DFT (r2SCAN) run on antiperovskite Ti3InC (Pm-3m, #221) finished: real relative permittivity (n² − k²) at 633 nm = 13, imaginary relative permittivity (2nk) at 633 nm = 18
DFT (r2SCAN) run on CrPd4Pt3 intermetallic (Immm, #71) finished: d ln M/d ln V = 0.72, B = 207 GPa